First-principles data

When triclinic SrCuNpO5 (space group P-1, triclinic) is calculated with r2SCAN meta-GGA, the magnetic moment is 0.00 μB/atom.

When LaNiP (space group I41md) is calculated with HSE06 hybrid DFT, the calculated bandgap energy is 0.00 eV.

When monoclinic C10H21ClN2O (space group P21, monoclinic) is calculated with r2SCAN+rVV10, the calculated minimum direct band gap is 3.22 eV.

We ran r2SCAN meta-GGA on Sc11Mg9Rh4 (space group Cmmm) and found that its Sc 3d PDOS at E_F (states/eV/Sc atom) is 1.10 and its Rh 4d PDOS at E_F (states/eV/Rh atom) is 0.26.

We ran r2SCAN+rVV10 on Sr2TeBrCl (space group C2/m) and found that its nearest-neighbour Sr–Cl distance is 2.95 angstrom, its nearest-neighbour Sr–Br distance is 3.00 angstrom and its nearest-neighbour Sr–Te distance is 3.24 angstrom.

We ran r2SCAN meta-GGA on monoclinic LaC (space group C2/m, monoclinic) and found that its real part of the dielectric function at 633 nm is -0.53 and its imaginary dielectric function ε_2(633 nm) is 10.

When rhombohedral Ca2AuP (space group R3m, rhombohedral) is calculated with r2SCAN+rVV10, the volume is 26.5 Å3/atom.

When cubic Li2AuGe (space group F-43m, cubic) is calculated with r2SCAN meta-GGA, the CIELAB lightness L* is 76, the CIELAB a* is 23, the CIELAB b* is 44 and the CIELAB chroma is 50.

We ran r2SCAN meta-GGA on rhombohedral CaCu4Ge2 (space group R-3m, rhombohedral) and found that its Bader partial charge averaged over Ca sites is 1.40 e, its Bader partial charge averaged over Cu sites is -0.05 e and its Bader partial charge averaged over Ge sites is -0.61 e.

When monoclinic Zn2MnPuO6 (space group C2/c, monoclinic) is calculated with r2SCAN+U, the Bader partial charge averaged over Zn sites is 1.34 e, the Bader partial charge averaged over Mn sites is 1.84 e, the Bader partial charge averaged over Pu sites is 2.61 e and the Bader partial charge averaged over O sites is -1.19 e.

When monoclinic SrYAgSe3 (space group C2/m, monoclinic) is calculated with r2SCAN+rVV10, the principal EFG component V_zz at the Y site is 1.32 ×10²¹ V/m² and the EFG asymmetry (Y) is 0.20.

When orthorhombic Nb3V2Mo (space group Cmmm, orthorhombic) is calculated with r2SCAN meta-GGA, the magnetic moment is 0.00 μB/atom.

We ran HSE06 hybrid DFT on orthorhombic SrTbCuS3 (space group Cmcm, orthorhombic) (remark: 4f levels left out) and found that its calculated minimum direct band gap is 2.42 eV.

When V2Fe5SiB2 (space group P4/mbm) is calculated with r2SCAN meta-GGA, the maximum sphere-projected spin moment is 0.25 Bohr magnetons.

We ran r2SCAN meta-GGA on orthorhombic K2ZnSi2O6 (space group C2221, orthorhombic) and found that its principal EFG component V_zz at the K site is 2.27 ×10²¹ V/m², its EFG asymmetry (K) is 0.63, its magnitude of C_Q(K) is 3.31 MHz, its highest NQR transition frequency for K is 1.76 MHz, its principal EFG component V_zz at the Zn site is 2.70 ×10²¹ V/m² and its EFG asymmetry (Zn) is 0.31.

We ran r2SCAN+rVV10 on triclinic C8H10FeN4O6S2 (space group P-1, triclinic) and found that its principal EFG component V_zz at the Fe site is 13.8 ×10²¹ V/m², its EFG asymmetry (Fe) is 0.05, its principal EFG component V_zz at the S site is 20.9 ×10²¹ V/m², its EFG asymmetry (S) is 0.46, its magnitude of C_Q(S) is 35.0 MHz and its highest NQR transition frequency for S is 18.1 MHz.